Within DFT-HSE06, the (001) surface of YZr$_{5}$Zn$_{6}$ (#71) (14.1 Å thick) is found to have a theoretical E$_{g}$ of 0.00 eV.